We ran SevenNet-l3i5 (machine-learned potential) on Au2InSc3 (space group P4/mmm) and found that its enthalpy of formation is -0.69 eV/atom.

We ran PET-OMat-S (machine-learned potential) on Co4RuSi5 (space group Cmmm) and found that its enthalpy of formation is -0.42 eV/atom.

When IrPt2Sc4Zn (space group R-3m) is calculated with r2SCAN, the enthalpy of formation is -1.07 eV/atom.

We ran SevenNet-0 (machine-learned potential) on Cr2PtRu (space group Pmmm) and found that its enthalpy of formation is -0.10 eV/atom.

We ran r2SCAN on Ba4ClFN4 (space group C2) and found that its enthalpy of formation is -1.58 eV/atom.

We ran r2SCAN on orthorhombic Cu3Ge and found that its enthalpy of formation is 0.01 eV/atom.

We ran PBEsol on Na2Zn3Cd5P2As4 (space group Fmm2) and found that its enthalpy of formation is -0.11 eV/atom.

When A15 V3Au (space group Pm-3n) is calculated with SCAN (remark: doubtful: it includes the strain energy of another functional's geometry), the enthalpy of formation is -0.24 eV/atom.

We ran PBEsol on Ir4Pt5 (space group I4/mmm) and found that its enthalpy of formation is 0.08 eV/atom.

When GeNi3RuSi (space group P-6m2) is calculated with rSCAN, the enthalpy of formation is -0.22 eV/atom.

We ran HSE06 on BiSb2Sc3 (space group P6_3/mmc) (remark: doubtful: it includes the strain energy of another functional's geometry) and found that its enthalpy of formation is -1.05 eV/atom.

We ran r²SCAN+D3(BJ) on SrCaBi4O8 (space group Cm) and found that its enthalpy of formation is -1.91 eV/atom.

When In4IrPt3Sr2 (space group P-4m2) is calculated with PET-OMAD-S (machine-learned potential), the enthalpy of formation is -0.54 eV/atom.

We ran PBEsol on Ag2BiScSe4 (space group Amm2) and found that its enthalpy of formation is -0.53 eV/atom.

We ran PET-OMat-S (machine-learned potential) on BaGe3Te4 (space group Pm) and found that its enthalpy of formation is -0.47 eV/atom.

We ran HSE06 on AuCu5Sn2 (space group Pmm2) (remark: doubtful: it includes the strain energy of another functional's geometry) and found that its enthalpy of formation is -0.06 eV/atom.